Relaxed structures from a DFT study of a free-standing (112) film of 8 cation layers cut from tetragonal (P42/nmc) Hf0.5Zr0.5O2; indexed on a 3.6 × 3.6 × 5.2 Å cell, Hf and Zr in alternate planes, with 1 × (O replaced by 2 Cl) on each face per 37 Å² cell

They can include metastable forms, forms that only their symmetry keeps from distorting, and reference structures, such as a clean host or a free molecule. Many lattices were held, and may come from another functional. Learned potentials proposed many of the starting structures, and made any amorphous part.

A film (4 Cl, 8 Hf, 30 O and 8 Zr atoms), relaxed in r2SCAN+rVV10:
50
Lattice="5.0625 0 0 0 7.2434 0 0 0 31.2" pbc="T T F"
Cl 2.122 4.082 6.979
Cl 3.917 6.793 7.849
O 1.008 2.096 9.117
Hf 2.147 3.829 9.312
Zr 2.268 0.485 9.36
O 3.44 2.268 9.419
O 1.374 5.832 9.561
Hf 4.836 2.163 10.819
O 3.628 0.151 10.894
O 3.564 4.359 10.915
O 1.005 3.785 11.101
Zr 0.041 5.836 11.145
O 1.104 0.612 11.251
O 3.904 2.126 12.633
O 1.407 5.77 12.664
Zr 2.562 4.048 12.84
Hf 2.535 0.449 12.876
O 3.905 6.011 13.029
O 1.509 2.328 13.223
O 1.229 0.242 14.507
O 3.808 3.918 14.508
Zr 0.021 2.277 14.629
Hf 5.057 5.869 14.723
O 3.747 0.65 14.775
O 1.281 4.288 14.806
O 1.25 2.149 16.309
O 3.803 5.739 16.343
Zr 2.496 0.524 16.426
Hf 2.486 4.107 16.497
O 1.268 6.118 16.632
O 3.769 2.483 16.665
O 1.058 4.033 17.956
O 3.674 0.38 18.125
Hf 5.006 2.361 18.314
Zr 5.041 5.946 18.261
O 1.124 0.671 18.435
O 3.698 4.278 18.498
O 1.403 5.825 19.88
Hf 2.462 0.576 19.971
O 1.495 2.581 20.074
O 3.997 2.039 20.188
Zr 2.73 4.226 20.314
O 3.92 6.29 20.293
O 1.198 0.538 21.599
O 4.133 4.138 21.72
Hf 0.238 5.935 21.756
Zr 0.373 2.566 21.877
O 1.495 4.338 22.017
Cl 3.84 6.848 23.405
Cl 0.56 2.362 24.221

A film (4 Cl, 8 Hf, 30 O and 8 Zr atoms), relaxed in r2SCAN+rVV10:
50
Lattice="5.0625 0 0 0 7.2434 0 0 0 31.4" pbc="T T F"
Cl 2.475 3.963 6.986
Cl 0.857 1.26 8.156
O 3.894 5.814 9.158
Hf 2.673 4.143 9.316
Zr 2.703 0.259 9.463
O 1.485 5.845 9.503
O 3.499 2.233 9.627
O 1.158 3.652 10.659
Zr 0.071 5.76 10.878
O 1.351 0.637 11.141
O 3.895 0.187 11.179
Hf 4.89 2.174 11.157
O 3.752 4.218 11.262
O 3.582 2.126 12.74
O 1.024 5.602 12.698
Hf 2.427 0.444 12.939
Zr 2.459 4.043 12.949
O 1.064 2.435 13.049
O 3.464 5.968 13.259
O 1.137 0.265 14.536
O 3.739 3.878 14.562
Hf 4.948 5.874 14.626
Zr 5.018 2.252 14.791
O 3.699 0.656 14.876
O 1.23 4.306 14.931
O 1.288 2.153 16.375
O 3.948 5.675 16.401
Hf 2.532 4.167 16.529
Zr 2.6 0.542 16.641
O 3.828 2.555 16.712
O 1.48 6.093 16.873
O 4.163 0.447 17.939
Hf 0.03 2.35 18.326
O 1.421 3.928 18.272
Zr 0.066 5.938 18.366
O 1.519 0.878 18.637
O 3.964 4.252 18.571
O 3.911 2.131 20.04
O 3.694 6.276 20.103
Zr 2.677 4.243 20.185
O 1.172 5.802 20.178
Hf 2.454 0.688 20.453
O 1.46 2.719 20.751
O 4.121 4.2 21.66
Hf 4.904 6.161 21.799
O 1.064 0.543 21.86
Zr 4.932 2.253 22.059
O 3.701 0.569 22.159
Cl 1.608 5.074 23.131
Cl 4.958 2.431 24.414
